ZnSnO<sub>3</sub> in No. 30
functional: GGA-PBEsol
frequency of the lowest Γ-point optical mode (negative values denote imaginary frequencies): 95.98 1/cm

Ta<sub>5</sub>Mo in No. 65
functional: SevenNet-0 (machine-learned potential)
frequency of the lowest Γ-point optical mode (negative values denote imaginary frequencies): 52.16 1/cm

Hf<sub>2</sub>Ta<sub>3</sub>Si<sub>4</sub> in No. 14
functional: PET-MAD-S 1.6 (machine-learned potential)
frequency of the lowest Γ-point optical mode (negative values denote imaginary frequencies): 99.00 1/cm

Sc3Zr in P4/mmm
functional: GGA-PBEsol
frequency of the lowest Γ-point optical mode (negative values denote imaginary frequencies): 102.3 1/cm

ScV<sub>2</sub>B<sub>6</sub> in No. 191
functional: GGA-PBEsol
frequency of the lowest Γ-point optical mode (negative values denote imaginary frequencies): 287.5 1/cm

ordered MoS<sub>1.5</sub>Te<sub>0.5</sub> in No. 26
functional: rVV10
frequency of the lowest Γ-point optical mode (negative values denote imaginary frequencies): 25.72 1/cm

Mg<sub>6</sub>Y<sub>2</sub>Zr in No. 191
functional: WC
frequency of the lowest Γ-point optical mode (negative values denote imaginary frequencies): 84.70 1/cm

ordered Ba<sub>0.5</sub>Sr<sub>0.5</sub>Cl<sub>2</sub> in No. 166
functional: MACE-MPA-0 (machine-learned potential)
frequency of the lowest Γ-point optical mode (negative values denote imaginary frequencies): 54.83 1/cm

Au<sub>3</sub>InAl in No. 11
functional: GGA-PBEsol
frequency of the lowest Γ-point optical mode (negative values denote imaginary frequencies): 27.52 1/cm

Cd3ZnS3Te in R3m
functional: Stillinger-Weber (force field)
frequency of the lowest Γ-point optical mode (negative values denote imaginary frequencies): 104.1 1/cm

Sn<sub>2</sub>Zr<sub>3</sub>Se<sub>8</sub> in No. 12
functional: PET-OMAD-S (machine-learned potential)
frequency of the lowest Γ-point optical mode (negative values denote imaginary frequencies): 42.05 1/cm

Y6P5As in C2/m
functional: PET-OMAD-S (machine-learned potential)
frequency of the lowest Γ-point optical mode (negative values denote imaginary frequencies): 122.1 1/cm

Ni<sub>5</sub>In in No. 65
functional: GGA-PBEsol
frequency of the lowest Γ-point optical mode (negative values denote imaginary frequencies): 130.6 1/cm

Ta<sub>5</sub>Mo<sub>3</sub> in No. 123
functional: MACE-MPA-0 (machine-learned potential)
frequency of the lowest Γ-point optical mode (negative values denote imaginary frequencies): 47.53 1/cm

MgTiZn<sub>2</sub> in No. 225
functional: GGA-PBEsol
frequency of the lowest Γ-point optical mode (negative values denote imaginary frequencies): 140.3 1/cm

Ti2Pd2GaBi in I-42d
functional: PET-OMat-S (machine-learned potential)
frequency of the lowest Γ-point optical mode (negative values denote imaginary frequencies): 76.92 1/cm

MgSc5Zn4 in P4/mmm
functional: GGA-PBEsol
frequency of the lowest Γ-point optical mode (negative values denote imaginary frequencies): 66.11 1/cm

FeIr<sub>3</sub>Zn<sub>2</sub> in No. 65
functional: r²SCAN
frequency of the lowest Γ-point optical mode (negative values denote imaginary frequencies): 52.83 1/cm

BaSrZn2SiSn in P3m1
functional: GGA-PBEsol
frequency of the lowest Γ-point optical mode (negative values denote imaginary frequencies): 59.24 1/cm

Pb<sub>2</sub>CdSSe<sub>2</sub> in No. 44
functional: PET-OMat-S (machine-learned potential)
frequency of the lowest Γ-point optical mode (negative values denote imaginary frequencies): -31.27 1/cm

SrIn<sub>8</sub> in No. 139
functional: PET-OMAD-S (machine-learned potential)
remark: doubtful: it relaxed to a cell whose proportions differ from the given one's by over 8%
frequency of the lowest Γ-point optical mode (negative values denote imaginary frequencies): 43.15 1/cm

LaCoBN in No. 129
functional: GGA-PBEsol
frequency of the lowest Γ-point optical mode (negative values denote imaginary frequencies): 112.7 1/cm

L12 Pd<sub>3</sub>Cu
functional: GGA-PBEsol
frequency of the lowest Γ-point optical mode (negative values denote imaginary frequencies): 155.2 1/cm

Pd<sub>4</sub>SiP in No. 141
functional: GGA-PBEsol
frequency of the lowest Γ-point optical mode (negative values denote imaginary frequencies): 73.60 1/cm

Sc<sub>2</sub>BiSbO<sub>8</sub> in No. 65
functional: GGA-PBEsol
frequency of the lowest Γ-point optical mode (negative values denote imaginary frequencies): 105.8 1/cm

MnSb<sub>2</sub> in No. 205
functional: SevenNet-0 (machine-learned potential)
frequency of the lowest Γ-point optical mode (negative values denote imaginary frequencies): 58.48 1/cm

Mg<sub>7</sub>In<sub>2</sub>Ga<sub>2</sub> in No. 12
functional: GGA-PBEsol
frequency of the lowest Γ-point optical mode (negative values denote imaginary frequencies): 24.11 1/cm

NbWMo2 in Immm
functional: GGA-PBEsol
frequency of the lowest Γ-point optical mode (negative values denote imaginary frequencies): 163.9 1/cm

Pt2Pd7 in P-31m
functional: GGA-PBEsol
frequency of the lowest Γ-point optical mode (negative values denote imaginary frequencies): 83.47 1/cm

Y<sub>2</sub>AuCuSi<sub>2</sub> in No. 187
functional: PET-MAD-S 1.6 (machine-learned potential)
frequency of the lowest Γ-point optical mode (negative values denote imaginary frequencies): 61.56 1/cm

Cr<sub>2</sub>InCl<sub>6</sub> in No. 162
functional: GGA-PBEsol
frequency of the lowest Γ-point optical mode (negative values denote imaginary frequencies): 54.41 1/cm

CsClF<sub>2</sub> in No. 58
functional: GGA-PBEsol
frequency of the lowest Γ-point optical mode (negative values denote imaginary frequencies): 24.01 1/cm